Simulation summary

polar Pca2₁ ZrO2 with cation-site fractions of 6.25% Ba and 12.5% Ta, stress-free boundary conditions, one quasirandom Zr26Ta4Ba2O64 simulation cell, whole-cell polarization switching that swaps polar and spacer layers
functional: LDA
remark: not checked against measurements
ferroelectric switching barrier: 38.0 meV per formula unit
energy offset of the reversed-polarization state from the starting state, without dopant migration: -1.1 meV per formula unit
spontaneous polarisation along c, taken as half the switched charge: 51.9 μC/cm2

monoclinic hafnium(IV) oxide (space group #14), vanadium-for-Hf substitution, charge -1, spin 1, about C1 symmetry, nucleus: O with 1 V at 2.02 Å and 2 Hf at 2.02 to 2.10 Å, 2.02 Å from the atom with the most spin
functional: HSE06
¹⁷O A-tensor eigenvalue of smallest magnitude: -1.14 MHz
oxygen-17 hyperfine interaction tensor eigenvalue with the middle absolute value: 1.44 MHz
largest-magnitude principal value of the ¹⁷O hyperfine tensor: 3.28 MHz
core-polarization contribution to the ¹⁷O isotropic hyperfine coupling constant: -0.10 MHz

ordinary Si-Si bond with an additional fluorine atom close to the interface between SiO2 and Si0.5Ge0.5(001) coherently strained to Si, within Si0.5Ge0.5, 1.6 Å from interface no. 1
functional: r²SCAN
remark: one site in one model; one charge is only metastable; the passivant doesn't stay bonded at the defect; its depth differs with its charge; the same calculation in HSE06 missed its lab check
Fermi level position above the Si0.5Ge0.5 VBM where the stable charge state changes between 0 and -1: -0.03 eV

a-SrTiO3, reaction Sr-O + NH3 → Sr-NH2 + H-O of one molecule with one Sr-O bond, at one 2.5 Å bond picked as typical, with the attacked Sr bonded to 8 O, and the leaving O to 1 Ti and 4 Sr at angles of 87°, 95°, 104° and 105° to the bond
functional: rev-vdW-DF2 on r²SCAN+rVV10 geometries
remark: barely checked against measurements; a learned potential made the glass; other bonds change too; probably about 0.2 eV too low, to judge by coupled cluster on molecules; the search is unsure in glasses with a metal; includes the molecule's move from another atom, where it may react more easily; the attacked bond doesn't fully break
barrier height from the molecule's lowest-energy configuration adjacent to the bond: 1.32 eV

amorphous oxide of Ga and Zn in the atomic ratio 1:2, Zn atom (neighbours O at 1.92, 1.95 and 2.06 Å; H at 1.59 Å; nearest metal Zn at 2.82 Å; 1.59 Å from the defect) at interstitial H (charge -1; as H on metal; nearest metals Zn at 1.6 Å, Zn at 1.7 Å, Ga at 2.5 Å, Zn at 2.9 Å and Zn at 2.9 Å)
functional: LAK on r²SCAN geometries
remark: such values missed their lab check; a learned potential made the glass; usually not the lowest form at this charge; includes a lasting rearrangement of the glass
C_Q(⁶⁷Zn): -21.5 MHz
quadrupolar asymmetry parameter ηQ: 0.47

BN (space group F-43m), interstitial Zn, neutral
functional: r²SCAN + T-matrix
remark: not checked against measurements
lowest resonance frequency in phonon scattering from the phase shifts, including broad resonances: 6.1 THz

wurtzite GaN (space group P63mc), Al on Ga's site next to Ca on Ga's site, charge 0, spin 1/2, about C1 symmetry, nucleus: Ga with 4 N at 1.92 to 1.96 Å, 1.96 Å from the atom with the most spin
functional: PBEsol on HSE06 geometries
nuclear quadrupole coupling constant (NQCC) of gallium-69: 13.7 MHz
local spin population from Voronoi analysis: -0.002 electrons

amorphous indium gallium zinc oxide with an atomic ratio of In:Ga:Zn = 4:2:3, In atom (bonded to 5 O; to 6 O without the defect; 2.45 Å from the defect) at an O vacancy (charge 0; the missing O was bonded to 1 In, 1 Ga and 1 Zn; nearest metals Ga at 1.7 Å, Zn at 1.9 Å, In at 2.4 Å, Zn at 3.0 Å and Zn at 3.5 Å)
functional: r²SCAN
remark: not checked against measurements; a learned potential made the glass; with the core hole its sign may differ
initial-state In 1s core-level binding energy shift relative to the In average in the defect-free film: 0.58 eV
initial-state In 1s core-level shift (CLS) from the same atom's binding energy in the pristine structure: 0.35 eV

chd* → cyclo[CH2CHCHCHCHCH]* + H* on Rh(111) with 3.0 CH2CHCH2 nm⁻² preadsorbed, 1.01 nm² cell, chd: 1,3-cyclohexadiene
functional: r²SCAN+rVV10//rev-vdW-DF2
remark: the same calculation in rev-vdW-DF2 missed its lab check on clean surfaces' barriers; the layer rearranges into a higher form than its reference, and a lower one may exist; the barrier may be too high, as the path starts above the reactants' lowest state; the slab's lower magnetic state isn't used
activation energy from the adsorbed reactant: 0.37 eV

amorphous oxide of In and Ga in the atomic ratio 1:2, Ga atom (bonded to 5 O; 2.43 Å from the defect) at interstitial H (charge -1; as a hydroxyl; nearest metals Ga at 2.3 Å, Ga at 2.4 Å, Ga at 2.6 Å, Ga at 3.0 Å and In at 3.3 Å)
functional: HSE06 on r²SCAN geometries
remark: such values missed their lab check; a learned potential made the glass; metals trap two of the electrons, and in HSE06 such forms are almost never as stable as charge +1
⁷¹Ga NMR quadrupolar coupling parameter C_Q: -11.1 MHz

second transition state in the aqueous oxidation of the Ge-Ge bond of Ge(OH)F2-GeH3 (a cluster model of germanium) by H2O2, 3 further explicit waters, etchant at 1 mol/L, multistep oxidation; at this point: H transfer
functional: B3LYP-D4/C-PCM
Ge–Ge distance to the leaving group: 4.994 Å
magnitude of the imaginary vibrational frequency: 589 cm⁻¹

reaction of HfCl2I2 with HI to form HfClI3 and HCl in the gas phase
functional: transition-state theory with Eckart tunneling on PBE0-D3(BJ)//ωB97X-D3(BJ)
remark: the same calculation in ωB97M-V missed its lab check on rates
base-10 logarithm of the limiting high-pressure rate constant k∞ in cm³ molecule⁻¹ s⁻¹ at 100 °C: -17.2
base-10 logarithm of the limiting high-pressure rate constant k∞ in cm³ molecule⁻¹ s⁻¹ at 200 °C: -16.4
base-10 logarithm of the limiting high-pressure rate constant k∞ in cm³ molecule⁻¹ s⁻¹ at 300 °C: -15.8
base-10 logarithm of the limiting high-pressure rate constant k∞ in cm³ molecule⁻¹ s⁻¹ at 400 °C: -15.3

polar orthorhombic (Pca21) Hf0.5Zr0.5O2 with Ti on 12.5% of the cation sites, (001) film at -2% biaxial strain, one quasi-random Hf14Zr14Ti4O64 cell, uniform polarization reversal with the polar and spacer layers swapping roles
functional: LDA
remark: the same calculation in r2SCAN+rVV10 missed its lab check; real films switch at far lower fields
theoretical intrinsic coercivity from the steepest slope of the polarization-reversal path, forward: 15.8 MV/cm
intrinsic coercive field for backward switching, from the steepest slope of the energy path: 15.3 MV/cm

surface reaction Al(CH2CHCH2)(C2H5)2_ads → Al(CH2CHCH2)(C2H5)_ads + C2H5_ads on NiAl(100), Al termination
functional: harmonic transition-state theory on RPBE//rev-vdW-DF2
log10(kf/s⁻¹) at 200 °C: 8.3
log10(kf/s⁻¹) at 300 °C: 9.2
log10(kf/s⁻¹) at 400 °C: 9.8
log10 of the reverse reaction rate per site in s⁻¹ at unit coverages and 300 °C: -0.8
log10 of the reaction probability per incident gas molecule at 300 °C: -0.2

diffusion of the pair of substitutional As and a vacancy on Si sites in bulk tetragonal WSi2
functional: RPBE
remark: the same calculation in r2SCAN missed its lab check
migration energy: 0.91 eV

hydroxylated wurtzite ZnO(10-10), with 3.0 terminal OH, 3.0 bridging OH and 3.0 H2O per nm², reaction O-H* + BCl3 → O-BCl2* + HCl (first ligand exchange), 1.34 nm² cell
functional: ωB97M-V//r²SCAN+rVV10
remark: not checked against measurements; other bonds change too
adsorption energy before reaction, E(adsorbed) − E(separated): -1.96 eV
reaction energy with both reactants and products at infinite separation: -0.83 eV

reaction HfCp2N* → HfCp2* + N* on Hf/N-terminated HfN(100)
functional: harmonic transition-state theory on rev-vdW-DF2
remark: this method missed its lab check on barriers; an adsorbate's ring lies on the surface, and has nearly left its metal; the barrier may be far too high, as the path may not begin at the reactant's lowest pose
log10(kf/s⁻¹) at 200 °C: -16.9
log10(kf/s⁻¹) at 300 °C: -11.8
log10(kf/s⁻¹) at 400 °C: -8.2

Ge(110) terminated with one F per outermost Ge atom, etch step (*Ge)GeF3 + Br2(g) → *GeBr + GeBrF3(g) (Br2 breaking the last Ge-Ge back bond; once the site has reacted with 2 F2), A = 1.36 nm² per surface cell
functional: HSE06-D3(BJ)//r²SCAN+rVV10
remark: not checked against measurements
energy of the separated products relative to the separated reactants: -2.26 eV

amorphous In-Ga-Zn oxide (In:Ga:Zn = 1:2:1), O atom (bonded to 2 In and 2 Zn; 3.10 Å from the defect) at an O vacancy with one H 3.9 Å away (charge -1; as H on metal; the missing O was bonded to 2 Ga and 1 Zn; the metals nearest to the vacant site are Ga at 1.3 Å, Ga at 2.1 Å, In at 2.1 Å, Ga at 3.3 Å and Ga at 3.4 Å)
functional: LAK on r²SCAN geometries
remark: such values missed their lab check; a learned potential made the glass; metals trap two of the electrons, and in HSE06 such forms are almost never as stable as charge +1
C_Q (e²qQ/h) of ¹⁷O: 3.77 MHz

Mo(NH2)Br3(a) + H(a) → Mo(NH2)Br2(a) + HBr(a) step on a β-Mo2N(001) slab with both Mo and N in the terminating layer
functional: harmonic transition-state theory on r²SCAN+rVV10//rev-vdW-DF2
remark: the same calculation in rev-vdW-DF2 missed its lab check on barriers; may include the slab's own magnetism; the path's real top is probably higher; only an estimate, as no saddle converged
log10(kf/s⁻¹) at 200 °C, per site at unit coverages: -18.8
log10(kf/s⁻¹) at 300 °C, per site at unit coverages: -13.4
log10(kf/s⁻¹) at 400 °C, per site at unit coverages: -9.6

amorphous indium gallium zinc oxide with an atomic ratio of In:Ga:Zn = 3:2:1, O atom (bonded to 2 In and 2 Zn; 3.38 Å from the defect) at interstitial H (charge -1; as H on metal; nearest metals Ga at 1.6 Å, Ga at 2.9 Å, In at 3.0 Å, Zn at 3.5 Å and Ga at 3.5 Å)
functional: r²SCAN
remark: not checked against measurements; a learned potential made the glass; usually not the lowest form at this charge; without the cell's charged background, about 0.2 eV higher per unit of positive charge; with the core hole its sign may differ
initial-state O 1s core-level binding energy shift relative to the O average in the defect-free film: -0.22 eV
initial-state O 1s core-level shift (CLS) from the same atom's binding energy in the pristine structure: 0.09 eV

wurtzite CaO alloyed with Be, 2 Be for Ca in 16 formula units, single quasi-random supercell, zero stress
functional: HSE06 on r²SCAN+rVV10 geometries
remark: not checked against measurements; the wurtzite cell's phonons weren't tested
ΔE vs. the rock-salt structure: 112.3 meV per formula unit

rhombohedral perovskite lanthanum aluminium oxide, missing Al atom (VAl), overall spin moment 3 μB when the defect charge is +2, 2 μB when it is +1
functional: HISS
remark: the same atoms are lower as another defect; the spin is unsure; from an extrapolated curve; such barriers missed their lab check, and real ones can be far lower
classical electron trapping barrier from configuration-coordinate potential energy curves, defect charge +2 before capture: 1.89 eV

cubic yttrium sesquioxide, Sn-for-Y substitution (SnY), charge -2, spin 1/2, on the Y site with 6 O at a mean 2.28 Å, about C3 symmetry, nucleus: Y with 6 O at 2.25 to 2.32 Å, 5.9 Å from the atom with the most spin, mean of 3 alike
functional: PBEsol on HSE06 geometries
remark: this charge is never the stable one
local spin population from Voronoi analysis: 0.001 electrons